Simulation summary

| crystal | system | theory | remark | result |
|---|---|---|---|---|
| NH2O⁻-mediated Si–O bond scission in the SiO2 model cluster Si(OH)2F-OSiH3 in water | microsolvated by 3 extra waters, 1 mol/L etchant, associative route | ωB97M-V/SMD//B3LYP-D4 | this method missed its lab check | Gibbs energy of the reactant complex relative to the separated reactants (25 °C) -42.0 kJ/mol; Gibbs energy of the first transition state relative to the separated reactants (Si-O forms, 25 °C) -4.4 kJ/mol; Gibbs energy of the intermediate relative to the separated reactants (adduct, 25 °C) -35.2 kJ/mol; Gibbs energy of the second transition state relative to the separated reactants (Si-O breaks, 25 °C) 20.8 kJ/mol; Gibbs energy of the product complex relative to the separated reactants (25 °C) -15.0 kJ/mol |
| the aqueous cleavage of the Si-N bond of Si(NH2)F2-NHSiH3 (a cluster model of silicon nitride) by water | 3 further explicit waters, in pure water, associative path | ωB97M-V/C-PCM//B3LYP-D4 | this method missed its lab check | Gibbs energy of the reactant complex relative to the separated reactants (25 °C) 22.7 kJ/mol; Gibbs energy of the first transition state relative to the separated reactants (Si-O forms, 25 °C) 41.9 kJ/mol; Gibbs energy of the first intermediate relative to the separated reactants (adduct, 25 °C) 25.9 kJ/mol; Gibbs energy of the second transition state relative to the separated reactants (H transfer, 25 °C) 46.5 kJ/mol; Gibbs energy of the second intermediate relative to the separated reactants (adduct, 25 °C) 43.6 kJ/mol; Gibbs energy of the third intermediate relative to the separated reactants (adduct, 25 °C) -31.4 kJ/mol |